AlLaMg (space group P-62m, no. 189) by r2SCAN meta-GGA -> quadrupole coupling size (Mg) 1.57 MHz, highest NQR line (Mg) 0.457 MHz
AsGaPd₆ (space group P4/mmm, no. 123) by HSE06 hybrid DFT -> calculated band gap 0.00 eV